Computed values

When AuAgCe2Si2 in P3m1 (-3% uniaxial deformation along [1-100]) is calculated with PET-OMat-S (machine-learned potential) (remark: doubtful), the total energy per atom referenced to zero strain is 7.097 meV per atom and the uniaxial stress (+ tensile, − compressive) is -3.456 GPa.
When CBrN in Pmmn (biaxial ε∥ = -1.6%, (010) plane) is calculated with r2SCAN+D3(BJ), the total energy per atom referenced to zero strain is 1.489 meV per atom and the average in-plane stress (tensile positive) is -0.731 GPa.
We ran PET-OMAD-S (machine-learned potential) on NbGeO4 in Cmmm (biaxial ε∥ = +1%, (001) plane) and found that its total energy per atom referenced to zero strain is 2.758 meV per atom and its average in-plane stress (tensile positive) is 4.138 GPa.
When Ag5Se2Cl in C2/m (biaxial ε∥ = +2.4%, (001) plane) is calculated with PET-OMat-S (machine-learned potential), the total energy per atom referenced to zero strain is 5.150 meV per atom and the average in-plane stress (tensile positive) is 1.593 GPa.
We ran LDA on hexagonal lanthanum oxysulphide in P-3m1 (+4.5% biaxial strain parallel to (0001), zero out-of-plane strain) and found that its total energy per atom referenced to zero strain is 57.70 meV per atom and its average in-plane stress (tensile positive) is 9.579 GPa.
We ran SevenNet-0 (machine-learned potential) on ZnHgO2 in R-3m (biaxial ε∥ = -2.4%, (10-10) plane) (remark: doubtful: a label or description may not fit the structure that was computed) and found that its total energy per atom referenced to zero strain is 11.47 meV per atom and its average in-plane stress (tensile positive) is -3.551 GPa.
We ran vdW-DF2 on InSiTe3 in P-31m (biaxial ε∥ = +1%, (0001) plane) and found that its total energy per atom referenced to zero strain is 1.448 meV per atom and its average in-plane stress (tensile positive) is 0.623 GPa.
We ran PET-OMat-S (machine-learned potential) on PtNi6Ge4 in P3m1 (sheared by +4.5% between the [11-20] and [0001] axes) and found that its total energy per atom referenced to zero strain is 2.217 meV per atom and its shear stress σs is 1.226 GPa.
When SnMg6O8 in Fm-3m (biaxial ε∥ = +0.75%, (001) plane) is calculated with rigid-ion Morse (force field), the total energy per atom referenced to zero strain is 0.811 meV per atom and the average in-plane stress (tensile positive) is 1.600 GPa.
When Nb3TaP8 in P1 (biaxial ε∥ = +1.2%, (001) plane) is calculated with PET-OMAD-S+D3(BJ) (machine-learned potential), the total energy per atom referenced to zero strain is 3.711 meV per atom and the average in-plane stress (tensile positive) is 3.355 GPa.
We ran PBEsol on Sn2Ge3Se2Te3 in Imm2 (-1.5% uniaxial deformation along [001]) and found that its total energy per atom referenced to zero strain is 0.837 meV per atom and its uniaxial stress (+ tensile, − compressive) is -0.688 GPa.
We ran LDA on hexagonal tungsten silicide (+2% uniaxial deformation along [0001]) and found that its total energy per atom referenced to zero strain is 5.470 meV per atom and its uniaxial stress (+ tensile, − compressive) is 6.783 GPa.
We ran PET-OMat-S (machine-learned potential) on ScIn3O6 in R-3 (sheared by +5.4% between the [11-20] and [0001] axes) and found that its total energy per atom referenced to zero strain is 7.412 meV per atom and its shear stress σs is 3.285 GPa.
We ran rev-vdW-DF2 on hafnium pentatelluride (HfTe5) in Cmcm (+1.5% uniaxial deformation along [001]) and found that its total energy per atom referenced to zero strain is 1.260 meV per atom and its uniaxial stress (+ tensile, − compressive) is 0.809 GPa.
We ran EAM (force field) on PdCo5Fe in R3m (ε = -2.4% along [11-20], all other strain components zero) and found that its total energy per atom referenced to zero strain is 6.063 meV per atom and its uniaxial stress (+ tensile, − compressive) is -7.118 GPa.
When K4Cd4As2BiSb in I4mm (biaxial ε∥ = -2.4%, (110) plane) is calculated with PET-OMat-S (machine-learned potential), the total energy per atom referenced to zero strain is 5.383 meV per atom and the average in-plane stress (tensile positive) is -1.202 GPa.
We ran MACE-MPA-0 (machine-learned potential) on In3Ga4Sb4As3 in R3m (+1.2% biaxial strain in the (0001) plane) and found that its total energy per atom referenced to zero strain is 2.477 meV per atom and its average in-plane stress (tensile positive) is 1.097 GPa.
We ran CHGNet 0.3.0 (machine-learned potential) on 8H-carborundum (biaxial ε∥ = -1.6%, (11-20) plane) and found that its total energy per atom referenced to zero strain is 4.191 meV per atom and its average in-plane stress (tensile positive) is -4.128 GPa.
When C5H5ClIN in P21/m (ε = -2.25% along [001], all other strain components zero) is calculated with MACE-MPA-0+D3(BJ) (machine-learned potential) (remark: doubtful: it relaxed to a cell whose proportions differ from the given one's by over 8%), the total energy per atom referenced to zero strain is 0.941 meV per atom and the uniaxial stress (+ tensile, − compressive) is -0.857 GPa.
When plutonium(III) fluoride (PuF3) in P63/mmc (+0.8% uniaxial deformation along [11-20]) is calculated with PET-OMat-S (machine-learned potential), the total energy per atom referenced to zero strain is 0.056 meV per atom and the uniaxial stress (+ tensile, − compressive) is 0.295 GPa.
We ran PET-OMat-S (machine-learned potential) on YLa7O12 in Pm (biaxial ε∥ = +0.8%, (001) plane) and found that its total energy per atom referenced to zero strain is 1.105 meV per atom and its average in-plane stress (tensile positive) is 1.390 GPa.
When PdCs2S2 in Cmc21 (biaxial ε∥ = -3.6%, (100) plane) is calculated with HSE06 (remark: doubtful: two programs disagree under PBEsol), the total energy per atom referenced to zero strain is 17.95 meV per atom.
When Co3Si in P63/mmc (-3% uniaxial deformation along [1-100]) is calculated with GFN1-xTB (tight binding), the total energy per atom referenced to zero strain is 6.727 meV per atom and the uniaxial stress (+ tensile, − compressive) is -6.745 GPa.
When AgLaSbF in P4/nmm (-2% uniaxial deformation along [001]) is calculated with r2SCAN, the total energy per atom referenced to zero strain is 1.299 meV per atom and the uniaxial stress (+ tensile, − compressive) is -0.846 GPa.